formula, symmetry, functional, remark, ΔE_mix vs. Immm Hf₂ZrN₃ and Immm Hf₂TiN₃ [meV per atom]
Hf₄ZrTiN₆, C2/m, GGA-PBE, doubtful: it includes the strain energy of another functional's geometry, 3.769